Calculated properties

DD-r²SCAN run on cubic CdTe, Pd_Cd, net spin 2 μB at charge 0 and 1 μB at charge -1 (remark: the carrier changes its orbital on the way; such barriers missed their lab check, and real ones can be far lower) finished: nonradiative electron capture barrier in the Marcus approximation, charge state 0 before capture = 0.58 eV, Marcus-theory energy barrier to hole capture, initial charge -1 = 0.65 eV